Calculated properties

SevenNet-0 (machine-learned potential) run on (010) monoclinic Pt4Ca3Si2 surface [C2/m], film thickness 4.2 Å finished: surface energy per unit area = 0.9 J/m^2
DFT-PBEsol run on monoclinic ordered Cd0.5Zn0.25Hg0.25Se0.5Te0.5 [Cm] finished: heat of formation = -0.4 eV per atom
TASK run on monoclinic ordered Hf0.5Zr0.5NbN2 [C2/m] finished: density of states within about 0.4 eV of the Fermi energy = 0.236 states/eV per atom
DFT-r2SCAN run on GaInYLa, (110) thin film, thickness ≈ 8 Å, Tl substituted for the outermost In finished: density of states within about 0.2 eV of the Fermi energy = 1.077 states/eV per atom
LAK run on ZrPS [C2/m], Te substituting for S, 1 in 10 (remark: doubtful: it includes the strain energy of another functional's geometry) finished: substitutional energy = 2.5 eV
DFT-PBEsol run on (110) orthorhombic InNi2Zr2 surface [Cmmm], film thickness 3.8 Å finished: surface energy per unit area = 2.1 J/m^2
DFT-r2SCAN run on HfSiO4 [I41/amd] finished: calculated E_gap = 6.0 eV; vs experimental value: HfSiO4 (amorphous): band gap = 6.0 eV
r²SCAN+D3(BJ) run on 2H-NbSe2 [P63/mmc], Ca substituting for Nb, 1 in 8 (remark: doubtful: the cells may differ in a second way, such as a distortion that only some of them made, so their differences needn't come from the stated change) finished: density of states within about 0.4 eV of the Fermi energy = 0.595 states/eV per atom
r²SCAN+rVV10 run on monoclinic Al2B5N7 [Cm] finished: lattice constant a = 4.416 Å, lattice constant b = 18.29 Å, c = 3.148 Å
DFT-HSE06 run on hexagonal BiGa5Sr5 [P-6m2], Pb at the Bi position (Pb_Bi), 1/4 substitution finished: density of states within about 0.4 eV of the Fermi energy = 0.211 states/eV per atom
DFT-r2SCAN run on (101) tetragonal Al5Ni2RuTi2 surface [P4/mmm], film thickness 8.6 Å finished: density of states within about 0.2 eV of the Fermi energy = 0.705 states/eV per atom
BEEF-vdW run on cubic Co2CrGe [Fm-3m] finished: calculated E_gap = 0.0 eV
DFT-PBEsol run on (11-20) rhombohedral ZnCaPH surface [R-3m], film thickness 8.0 Å finished: EA = 2.9 eV
mBEEF run on Au4InBiSb2 [I4/mmm], neutral Sb vacancy, 32-atom cell finished: density of states within about 0.4 eV of the Fermi energy = 0.445 states/eV per atom
DFT (LDA) run on monoclinic CdCaI4 [C2/m], neutral I antisite on the Ca site (I_Ca), 36-atom simulation cell finished: total magnetization of the cell = 3 Bohr magnetons, maximum local spin moment = 1.177 Bohr magnetons
DFT-HSE06 run on CsMnInCl6 [P312], (11-20) surface, 9.8 Å film finished: surface energy per unit area = 0.1 J/m^2
mTASK run on Zn6STe5 [Pm], neutral Te vacancy (site 2 of 5), 24-atom cell finished: calculated width of the largest electronic gap close to EF = 1.970 eV, calculated electronic gap between occupied and empty levels = 1.970 eV
DFT-PBEsol run on CeRuSi3 [I4mm], (100) surface, 8.3 Å film finished: surface energy per unit area = 1.6 J/m^2
DFT-PBEsol run on orthorhombic barium chromate [Cmcm] finished: bulk modulus K = 45 GPa; vs experimental value: BaCrO4 (Pnma): bulk modulus = 53 GPa
DFT-r2SCAN run on tetragonal BiInPt2Hf2 [I-42d], neutral Bi antisite on the Pt site (Bi_Pt), 24-atom simulation cell finished: average outward relaxation of the first-neighbor shell around the defect = 0.175 Å, maximum atomic displacement in the host lattice = 0.383 Å
r²SCAN+SOC run on trigonal Ni5Ru2Ge2Si2 [P3m1], Co at the Ni position (Co_Ni) (next to 1 Ge, 3 Ni, 6 Ru and 4 Si), 1/15 substitution finished: density of states within about 0.4 eV of the Fermi energy = 0.610 states/eV per atom
rMS-RPBEl run on hexagonal SnZr3Te8 [P63mc] finished: density of states within about 0.4 eV of the Fermi energy = 0.369 states/eV per atom
DFT-HSE06 run on (110) tetragonal Pd5ZrSc4 surface [P4/mmm], film thickness 6.8 Å finished: calculated E_gap = 0.0 eV
PBEsol+U run on (010) monoclinic SnBi2FeO6 surface [P21/c], film thickness 9.0 Å finished: maximum local spin moment = 3.643 Bohr magnetons
WC run on (001) tetragonal YMgGe surface [I4/mmm], film thickness 22.7 Å finished: density of states within about 0.2 eV of the Fermi energy = 0.293 states/eV per atom
DFT-HSE06 run on tetragonal GaPt6Y [P4/mmm], Zn at the Ga position (Zn_Ga), 1/4 substitution finished: density of states within about 0.4 eV of the Fermi energy = 0.509 states/eV per atom
DFT-HSE06 run on rhombohedral AuPd6Ba2B [R-3m] finished: density of states within about 0.4 eV of the Fermi energy = 0.199 states/eV per atom
DFT-HSE06 run on (001) orthorhombic plutonium monosilicide surface [Pnma], film thickness 11.2 Å finished: calculated E_gap = 0.0 eV
DFT-HSE06 run on (10-10) hexagonal Ni5Si surface [P-62m], film thickness 14.7 Å finished: work function = 4.4 eV
TASK run on SnIr2O6 [C2/m] finished: density of states within about 0.4 eV of the Fermi energy = 0.534 states/eV per atom
MS-PBEl run on tetragonal Cr8MoVNb2 [P-4m2] (remark: doubtful: it includes the strain energy of another functional's geometry) finished: mixing energy relative to NbVCr4 and NbMoCr4 in the F-43m structure = 0.310 meV/atom
DFT-PBEsol run on CePt2 [Fd-3m] finished: maximum local spin moment = 0.510 Bohr magnetons